r2SCAN run on Bi₂GeO₅ [Cmc2₁], neutral missing Bi atom (VBi), simulation box of 32 atoms finished: total magnetization of the cell = 1 Bohr magnetons, highest spin moment of any atom = 0.119 Bohr magnetons
PW91 run on GaAlN₂ [P3m1], neutral missing Al atom (VAl), simulation box of 36 atoms finished: total magnetization of the cell = 3 Bohr magnetons, highest spin moment of any atom = 0.241 Bohr magnetons
r2SCAN run on GaAl₂P₃ [P3m1], P-site Si (SiP) (next to 1 Al and 3 Ga), 16.7% Si substitution (remark: doubtful) finished: total magnetization of the cell = 0.306 Bohr magnetons, highest spin moment of any atom = 0.084 Bohr magnetons
SCAN run on Si₆GeC₅ [P31m], Si-site Bi (BiSi) (site 2 of 3), 5.56% Bi substitution finished: total magnetization of the cell = 0.926 Bohr magnetons, highest spin moment of any atom = 0.153 Bohr magnetons
rSCAN run on willemite-II Si₃N₄ [I4̄3d], neutral Si-on-N antisite defect (SiN), simulation box of 28 atoms finished: total magnetization of the cell = 1 Bohr magnetons, highest spin moment of any atom = 0.253 Bohr magnetons
PBEsol run on Hf2TiGeO8 [Cm], neutral Hf vacancy (site 1 of 2), 36-atom cell finished: total magnetization of the cell = 4 Bohr magnetons, highest spin moment of any atom = 0.399 Bohr magnetons
HSE06+D3(BJ)-ATM run on InSc3N4 [Pmm2], neutral N vacancy (site 3 of 4), 32-atom cell (remark: doubtful) finished: total magnetization of the cell = 0.250 Bohr magnetons, highest spin moment of any atom = 0.011 Bohr magnetons
PBEsol run on Mg₂SnSiN₄ [I4̄], neutral missing Mg atom (VMg) (site 2 of 2), simulation box of 32 atoms finished: total magnetization of the cell = 2 Bohr magnetons, highest spin moment of any atom = 0.327 Bohr magnetons
vdW-DF-cx run on AlN, N-site C (CN), 5.56% C-doped, under -0.5% (0001) epitaxial strain (remark: doubtful) finished: total magnetization of the cell = 1 Bohr magnetons
PBE run on LiCl [P3m1], Cl-site Se (SeCl), on 1 of 18 sublattice sites finished: total magnetization of the cell = 0.999 Bohr magnetons, highest spin moment of any atom = 0.490 Bohr magnetons
r²SCAN+D3(BJ) run on Ca₃SnSe₄ [Pmmm], neutral Sn-on-Se antisite defect (SnSe) (site 3 of 3), simulation box of 32 atoms (remark: doubtful: the moment doesn't fit the electron count, so bands are partly filled on this k-mesh) finished: total magnetization of the cell = 1.333 Bohr magnetons, highest spin moment of any atom = 0.381 Bohr magnetons
LDA run on ZrSiC2 [R3m], B substituting for C (next to 1 Si), under +3.6% of biaxial strain in the (0001) plane (on the ordered crystal's own axes), 1 in 14 finished: total magnetization of the cell = 0.987 Bohr magnetons, highest spin moment of any atom = 0.365 Bohr magnetons
r2SCAN run on GaAl6As7 [Cm], Pb substituting for Al (site 5 of 6), 1 in 18 (remark: doubtful) finished: total magnetization of the cell = 0.241 Bohr magnetons, highest spin moment of any atom = 0.024 Bohr magnetons
PBEsol run on Sc₅GaN₆ [P3̄m1], neutral missing Sc atom (VSc) (site 3 of 3), simulation box of 48 atoms (remark: doubtful) finished: total magnetization of the cell = 0.938 Bohr magnetons
PBEsol run on spinel CoCr₂O₄, neutral missing Co atom (VCo), simulation box of 28 atoms finished: total magnetization of the cell = 31 Bohr magnetons, highest spin moment of any atom = 2.694 Bohr magnetons
r2SCAN run on NaBiF₄ [R3̄m], Bi-site Zn (ZnBi), on 1 of 4 sublattice sites finished: total magnetization of the cell = 1 Bohr magnetons, highest spin moment of any atom = 0.069 Bohr magnetons
r2SCAN run on Ni2Cu3 [R-3m], Pt substituting for Ni, 25% Pt (remark: doubtful) finished: total magnetization of the cell = 1.165 Bohr magnetons, highest spin moment of any atom = 0.459 Bohr magnetons
PBE run on ZrSeF2 [P4/mmm], Nb substituting for Zr, 1 in 8 finished: total magnetization of the cell = 1 Bohr magnetons, highest spin moment of any atom = 0.506 Bohr magnetons
PBE run on KNiP₃O₉ [R3], neutral missing O atom (VO) (site 3 of 3), simulation box of 28 atoms finished: total magnetization of the cell = 4 Bohr magnetons, highest spin moment of any atom = 1.652 Bohr magnetons
r2SCAN run on Pb2ZrTiO6 [Pmm2], neutral Zr-on-Pb antisite, 30-atom cell (remark: doubtful) finished: total magnetization of the cell = 1.901 Bohr magnetons
PBEsol+D3 run on GaAl₃PAs₃ [R3m], neutral Al-on-As antisite defect (AlAs) (next to 3 Al and 1 Ga), simulation box of 32 atoms (remark: doubtful) finished: total magnetization of the cell = 0.139 Bohr magnetons, highest spin moment of any atom = 0.035 Bohr magnetons
PBE+D3(BJ) run on InGaSe2 [P3m1], Pb substituting for Ga (site 2 of 2), 1 in 8 (remark: doubtful: the moment doesn't fit the electron count, so bands are partly filled on this k-mesh) finished: total magnetization of the cell = 0.556 Bohr magnetons, highest spin moment of any atom = 0.077 Bohr magnetons
PBE+rVV10L run on Co₂CuAg [P6̄m2], Co-site Au (AuCo) (next to 6 Co and 6 Cu), 25% Au substitution (remark: doubtful) finished: total magnetization of the cell = 4.95 Bohr magnetons
AM05 run on Li3OCl [Pm-3m], F substituting for O, 1 in 8 (remark: doubtful: the moment doesn't fit the electron count, so bands are partly filled on this k-mesh) finished: total magnetization of the cell = 0.628 Bohr magnetons, highest spin moment of any atom = 0.010 Bohr magnetons